{"compound": "NiRuSi", "system": "(001) slab, with a thickness of about 10 Å, orientation given in the ordered crystal's own axes", "method": "GGA-PBEsol", "DOS near EF (about ±0.2 eV) [states/eV per atom]": 0.969}
{"compound": "AlZnZr2", "system": "(010) slab, ~8 Å thick, indexed on the ordered crystal's axes, outermost Al replaced by Sn", "method": "optPBE-vdW", "DOS near EF (about ±0.2 eV) [states/eV per atom]": 1.206}
{"compound": "BiZnMg", "space_group": "C2/m", "system": "freestanding sheet, 1-layer-thick film", "method": "HSE06+D3(BJ)", "DOS near EF (about ±0.2 eV) [states/eV per atom]": 0.150}
{"compound": "NiRhMo2", "space_group": "Pmmm", "system": "(110)-oriented surface, 4.4 Å thick film", "method": "TASK", "DOS near EF (about ±0.2 eV) [states/eV per atom]": 0.869}
{"compound": "SnGe2", "space_group": "I41/amd", "system": "(001) surface, 18.0 Å film, hydrogen-capped", "method": "GGA-PBEsol", "DOS near EF (about ±0.2 eV) [states/eV per atom]": 0.043, "E_surf with the bulk solid and H2 molecules as reference states [J/m2]": 0.472}
{"compound": "Zn3Ni2IrZr3", "space_group": "P-62m", "method": "vdW-DF2", "DOS near EF (about ±0.2 eV) [states/eV per atom]": 0.781}
{"compound": "gamma′-AlPt3", "system": "(311)-oriented surface, 5.8 Å thick film", "method": "HISS", "DOS near EF (about ±0.2 eV) [states/eV per atom]": 0.444}
{"compound": "Al2Nb2Ti3", "space_group": "R-3m", "system": "(0001)-oriented surface, 6.7 Å thick film", "method": "GGA-PBEsol", "DOS near EF (about ±0.2 eV) [states/eV per atom]": 1.546}
{"compound": "Co3TaTi2", "space_group": "Imma", "system": "(001)-oriented surface, 11.8 Å thick film", "method": "HSE", "DOS near EF (about ±0.2 eV) [states/eV per atom]": 0.421}
{"compound": "MoRu2Ni", "system": "(100) film, about 8 Å thick ({11-20} on the underlying hexagonal axes), with Cu for the outermost Ni", "method": "r²SCAN", "DOS near EF (about ±0.2 eV) [states/eV per atom]": 1.049}
{"compound": "Sc4CN", "space_group": "C2/m", "method": "HSE", "DOS near EF (about ±0.2 eV) [states/eV per atom]": 0.377}
{"compound": "W3GaAl3Ge2", "space_group": "C2", "system": "(001) surface, 20.0 Å film", "method": "HSE", "DOS near EF (about ±0.2 eV) [states/eV per atom]": 0.283}
{"compound": "Ni", "system": "(111)-oriented surface, 18.0 Å thick film", "method": "GGA-PBEsol", "DOS near EF (about ±0.2 eV) [states/eV per atom]": 1.727, "spin polarization P close to the Fermi level [%]": -80.31, "maximum local spin moment [Bohr magnetons]": 0.668}
{"compound": "Ir3Co", "space_group": "R-3m", "method": "MGGAC", "DOS near EF (about ±0.2 eV) [states/eV per atom]": 0.883, "⟨vF⟩ [10⁵ m/s]": 5.330, "spin polarization P close to the Fermi level [%]": -17.04, "maximum local spin moment [Bohr magnetons]": 1.926}
{"compound": "ScGeO", "space_group": "P4/nmm", "system": "(100)-oriented surface, 5.5 Å thick film", "method": "mBEEF", "remark": "doubtful", "DOS near EF (about ±0.2 eV) [states/eV per atom]": 0.216}
{"compound": "B1 YS", "method": "mBEEF", "DOS near EF (about ±0.2 eV) [states/eV per atom]": 0.444, "⟨vF⟩ [10⁵ m/s]": 8.870}